Simulation summary

At the HSE06 hybrid DFT level, diffusion of the O vacancy in bulk monoclinic HfO2 (charge 0) (remark: the same calculation in r2SCAN missed its lab check; not relaxed in its magnetic state) shows a migration barrier of the O vacancy of 2.09 eV.